Computed values

DFT-LDA predicts that MoSiC₂ in P4̄m2 (+2% biaxial strain in the (001) plane) has an electronic density of states near the Fermi level (within about 0.2 eV) of 0.645 states/eV per atom, an average vF of 4.024 10⁵ m/s and a ⟨σ∥⟩ (tension positive) of 5.329 GPa.